{"compound": "Sr2SbSnP", "space_group": "P21/m", "method": "DFT (PBEsol)", "remark": "doubtful", "mean clamped-ion dielectric constant": 11.47, "directionally averaged lattice thermal conductivity κ_L at 300 K [W/(m K)]": 1.639, "average lattice thermal conductivity of the isotopically pure crystal at 300 K [W/(m K)]": 1.645, "static refractive index n(0) averaged over directions": 3.387}
{"compound": "monoclinic lead sesquioxide", "space_group": "P2_1/c, #14", "system": "12 GPa", "method": "DFT (PBEsol)", "remark": "doubtful", "mean clamped-ion dielectric constant": 7.947, "static refractive index n(0) averaged over directions": 2.819}